Formula & Case & Theory & Remark & ¹⁷O C_Q [MHz] & Asymmetry parameter η of the electric field gradient tensor \\
\hline
amorphous InGaZnO4 of low density (5.24 g/cm³) & O atom (bonded to 1 Ga and 2 Zn; 3.36 Å from the defect) at an O vacancy (charge 0; the missing O was bonded to 2 Ga and 2 Zn; nearest metals Ga at 1.5 Å, Ga at 1.6 Å, Zn at 2.5 Å, Zn at 3.3 Å and Zn at 3.6 Å) & DFT (r2SCAN) & such values missed their lab check; a learned potential made the glass; the sign means little, as η is near 1 & -3.34 & 0.90 \\